ωB97X-D3(BJ) gives gaseous ReCl3⁺ (quartet, cation of: rhenium trichloride) a Re-Cl distance (center to ligand) of 2.154 Å and a Cl-Re-Cl angle of 120 degrees.
ωB97X-D3(BJ) predicts that the abstraction ReCl₅(g) + H(g) → ReCl₄(g) + HCl(g) has a Re-Cl distance (reacting bond in the first reactant) of 2.29 Å, a Re-Cl Mayer bond order (reacting bond in the first reactant) of 1.04 and a Hirshfeld charge on the Re in the first reactant of 0.46 e.